DFT results

compound & space group & system & method & remark & result \\
\hline
cadmium tin oxide CdSn$_{5}$O$_{6}$ & Pm, #6 & - & rev-vdW-DF2 & - & formation energy -1.4 eV/atom \\
Ba2Au3Si & Pmm2 & Zn substituting for Au (next to 2 Si), 1 in 12 & HISS & - & electronic DOS in a window of about ±0.4 eV centered on the Fermi energy 0.422 states/eV per atom \\
orthorhombic perovskite CaTiO$_{3}$ & - & scandium replacing titanium, 1 in 8 & DD-r2SCANH & - & computed energy of the lowest unoccupied state relative to the highest occupied state 0.000 eV; total magnetic moment per cell 1 μB; highest spin magnetic moment among all atomic sites 0.102 μB \\
double perovskite Sr$_{2}$AlTaO$_{6}$ & Fm-3m, #225 & arsenic replacing aluminum, 1 in 4 & PET-OMat-S (machine-learned potential) & - & ΔE$_{sub}$ 6.6 eV \\
Ag$_{6}$Cu$_{5}$Al intermetallic & Amm2, #38 & neutral vacant silver site (next to 6 Ag and 6 Cu), 36-atom cell & PBEsol & - & electronic DOS in a window of about ±0.4 eV centered on the Fermi energy 0.316 states/eV per atom \\
Na$_{5}$HCl$_{4}$ & I4/mmm, #139 & - & PBEsol & - & formation energy -1.5 eV/atom \\
Al$_{4}$P$_{3}$N & Pm-3m, #221 & - & PBEsol & - & aggregate shear-wave velocity V$_{S}$ 4.818 km/s; Θ$_{D}$ (elastic) 657.2 K \\
Ta3InB2 & P63/mmc & - & HSE06 & - & electronic DOS in a window of about ±0.4 eV centered on the Fermi energy 0.226 states/eV per atom \\
BeOsSi & I4mm & In substituting for Si, 1 in 9 & r²SCAN & - & a-axis lattice constant 3.014 Å; unit-cell parameter c 7.706 Å; mean distance between the dopant and its 10 nearest neighbours 2.593 Å; change in average atomic volume 3.046 % \\
indium gallium nitride In$_{2}$GaN$_{3}$ & P-3m1, #164 & (10-10)-oriented surface, 11.0 Å film & PBEsol & - & E$_{surf}$ 1.9 J/m² \\
CrSi2 & Fddd & (001) surface, 10.5 Å film & PBEsol & - & magnetization M 0.3 μB per atom \\
Sr$_{2}$TaNO$_{3}$ & Cmcm, #63 & - & HSE06 & - & formation energy -2.6 eV/atom \\
SrLaFeSnO$_{6}$ & Pc, #7 & aluminum replacing tin, 1 in 4 & r²SCAN & not the ground state & ΔE$_{sub}$ -2.4 eV \\
La3BiS2 & P-3m1 & (11-20) surface, 8.6 Å film & r2SCAN+SOC & - & work function Φ 2.7 eV \\
FePt$_{4}$Ni$_{4}$ intermetallic & I4/mmm, #139 & (100)-oriented surface, 7.8 Å film & WC & - & magnetization M 0.8 μB per atom \\
ordered Hf$_{0.25}$Zr$_{1.75}$S & P-3m1, #164 & middle pair & LDA & doubtful: it includes the strain energy of another functional's geometry & pairwise interaction energy ΔE$_{int}$ (positive = repulsive) -0.002 eV \\
SnSi$_{4}$CGe$_{4}$ & I-4m2, #119 & - & SOGGA & - & electronic DOS in a window of about ±0.4 eV centered on the Fermi energy 0.169 states/eV per atom \\
zirconium iron silicide Zr$_{3}$FeSi$_{3}$ & C2/m, #12 & germanium replacing silicon (next to 3 Fe), 1 in 18 & r²SCAN & - & ΔE$_{sub}$ 0.6 eV \\
AgRu intermetallic & R-3m, #166 & (11-20)-oriented surface, 6.8 Å film & r²SCAN & - & electronic DOS in a window of about ±0.2 eV centered on the Fermi energy 1.099 states/eV per atom \\
Zr3Ag3S8 & R-3m & Li substituting for Ag (6-fold site), 1 in 6 & PBEsol & - & electronic DOS in a window of about ±0.4 eV centered on the Fermi energy 0.218 states/eV per atom \\
Al7P4As2Sb & R3m & neutral P vacancy (site 3 of 4), 56-atom cell, from the pure elements & r2SCAN+D4 & - & E$_{form}$ 4.4 eV \\
ordered Cd$_{0.5}$Zn$_{0.5}$Te & C2, #5 & - & r²SCAN & - & a-axis lattice constant 6.323 Å; b lattice parameter 19.07 Å; unit-cell parameter c 6.324 Å; lattice angle β of the conventional cell 90.03 degrees \\
magnesium gold germanide Mg$_{5}$Au$_{4}$Ge & P4/mmm, #123 & - & r²SCAN & - & average volume per atom 18 A^3/atom \\
Sn2PtS4Se2 & - & neutral Sn vacancy (next to 3 S and 3 Se) in a sheet, 27-atom cell, from the pure elements & r2SCAN+SOC & doubtful: it includes the strain energy of another functional's geometry & E$_{form}$ 3.4 eV \\